First-principles data

orthorhombic Lu2S2Te (No. 71), lattice parameters set to Sc2S2Te values / HSE06 / calculated min. direct gap: 2.418 eV
MgSiO3 post-perovskite (No. 63), sheared by +3.38% between the [010] and [100] axes / WC / calculated min. direct gap: 5.136 eV [measured: unstrained MgSiO3 (enstatite, Pbca): band gap = 8.8 eV (300 K, normal-incidence specular reflectance)]
K2CdSiSe4 (I-4) / DD-RSH-CAM / calculated min. direct gap: 3.705 eV
rhombohedral Mg7S5SeTe (No. 160) / HSE06 / calculated min. direct gap: 1.743 eV / hole effective mass (harmonic mean over directions): 0.332 m₀